Calculated properties

HSE06 predicts that Sr₂As₃P₃ in Cm, No. 8 (remark: doubtful: it includes the strain energy of another functional's geometry) has an E_f of -0.67 eV/atom.